First-principles data

Formula  Symmetry  Method  ΔH$_{f}$ [eV per atom]
orthorhombic CeCoGe$_{2}$  Cmcm  r²SCAN  -0.63
monoclinic AgMg$_{2}$InS$_{4}$  Cm  r²SCAN  -1.09